crystal & space group & functional & remark & relative energy vs. the C2/c polymorph [meV atom⁻¹] \\
\hline
Nb$_2$O$_5$ & P2$_1$/m & PBE+D3(BJ) & - & 58.46 \\
α-quartz SiO$_2$ & - & PET-MAD-S 1.6 (machine-learned potential) & - & -8.55 \\
SbO$_2$ & P4$_2$/mnm & SevenNet-l3i5 (machine-learned potential) & - & 167.9 \\
Ta$_2$O$_5$ & I4/mmm & SCAN & doubtful: it includes the strain energy of another functional's geometry & 177.9 \\